## Zr5Sc3Pb8 in Cm
HSE06 results
remark: doubtful: it includes the strain energy of another functional's geometry
mixing energy relative to ScPb and ZrPb in the Pnma structure: -4.999 meV/atom